* Ge2HgO5 in Pbam: HSE06 hybrid DFT mean atomic volume 11 Å3/atom
* BBe2CuS4 in I-4, carriers: electrons: PBEsol, with HSE06's band energies best-axis electron mobility from a full-matrix-element calculation 410 cm²/Vs, μ_n in the basal plane of a hexagonal, trigonal or tetragonal structure 400 cm²/Vs, mobility of electrons along the unique axis c of a uniaxial crystal 140 cm²/Vs, electron mobility weighted by the density-of-states effective mass to the power 3/2 200 cm²/Vs, momentum relaxation time τ_m of electrons 110 fs, magnitude of the Seebeck coefficient at an electron concentration of 10¹⁸ cm⁻³ in that model 400 uV/K
* lutetium monotelluride in P63/mmc: r2SCAN+rVV10 calculated E_gap 0.0 eV
* yttrium aluminum nitride (YAl7N8) in Cm: r2SCAN meta-GGA mean atomic volume 11 Å3/atom
* Ge4Nd4PbSnZn12 in Pmm2: r2SCAN meta-GGA G 48 GPa, modulus of elasticity 119 GPa
* Co2GeTeZr2 in R3m: r2SCAN meta-GGA mean atomic volume 18 Å3/atom
* calcium magnesium silicide (CaMgSi4) in Immm: r2SCAN, from the optical spectrum free-carrier plasma frequency ω_p 5.66 eV
* trigermanium tetranitride in I-43d: TASK calculated E_g^dir − E_g (TASK) 0.05 eV
* potassium scandium bromide (KScBr4) in P2/c: HSE06 hybrid DFT net magnetization 0.0 Bohr magnetons per atom
* LiIn3AlAs3Se2 in Imm2, (100) surface: r2SCAN+rVV10 γ_surf 0.7 J/m²
* As4HgSi2Zn in I-42m, (211) face: r2SCAN meta-GGA γ_surf 0.5 J/m²
* Tl2ReTcS4 in P1: r2SCAN+rVV10 mean atomic volume 23 Å3/atom